crystal	space group	theory	highest spin moment of any atom [Bohr magnetons]
CaSc4NiO8	R3m	TM	1.604